- Mg5S4Te [I-4m2, #119], +2.25% biaxial strain in the (001) plane: GGA-PBEsol calculated bandgap energy 1.81 eV
- Ag2CdGeSeTe3 [Cm, #8], +2% uniaxial strain along [100]: Hartree-Fock (remark: doubtful) calculated bandgap energy 6.19 eV
- LaCrO3 [R-3c]: HSE (remark: not the ground state) calculated bandgap energy 3.63 eV; vs lab value: LaCrO3 (orthorhombic, Pnma): optical gap 3.4 eV (optical measurement)
- Cr4Ru [I4/m, #87]: HSE calculated bandgap energy 0.00 eV
- BaLuB2O6 [R-3, #148]: GGA-PBEsol calculated bandgap energy 0.00 eV
- Al2NP [P3m1], at 4.5 GPa: HSE calculated bandgap energy 0.23 eV
- stannite Cu2HgSiTe4 [I-42m, #121], +0.8% uniaxial strain along [100]: HSE calculated bandgap energy 0.81 eV
- KNaSrSn [F-43m, #216], on the lattice of KNaCaSn: HSE calculated bandgap energy 1.39 eV
- Sr2HgO2Cl2 [C2/m, #12], +1% biaxial strain in the (001) plane, other dimensions held: B3PW91 calculated bandgap energy 5.25 eV
- LiCuGa2Se4 [I-42m, #121]: DSH calculated bandgap energy 2.16 eV
- BTe [P-3m1, #164]: GW (G0W0 from HSE06) calculated bandgap energy 2.60 eV
- Cu2InScSe3S [P1, #1], on the lattice of Cu2InAlSe3S: optB88-vdW calculated bandgap energy 1.02 eV
- Ti7MnGe4 [C2/m, #12], -0.8% biaxial strain in the (001) plane: HSE calculated bandgap energy 0.00 eV
- Ag3TiF7 [R3m, #160], +2% uniaxial strain along [11-20], other dimensions held: HSE12s calculated bandgap energy 3.83 eV
- MgCd4S2Se3 [R3m, #160]: HSE calculated bandgap energy 1.80 eV
- Hf2ZrSe4Te2 [P3m1]: DFT-LDA calculated bandgap energy 0.00 eV